Simulation summary

AlB2-type TiB2 [P6/mmm, hexagonal] (biaxial ε∥ = +1%, (0001) plane) was studied in DFT-PBEsol (remark: doubtful), where its in-plane Drude plasma frequency equals 3.438 eV.